{"formula": "SbSiTe3", "sg": "R-3", "xc": "r2SCAN+D4", "incompressibility [GPa]": 23}
{"formula": "intermetallic Zr2FeCo3", "sg": "R-3m", "xc": "r²SCAN", "incompressibility [GPa]": 157}
{"formula": "intermetallic La3RuIn", "sg": "Pm-3m", "xc": "r²SCAN", "incompressibility [GPa]": 51}
{"formula": "Ag1 O6 Te1 V1", "sg": "P-31c", "xc": "r2SCAN+U", "incompressibility [GPa]": 86}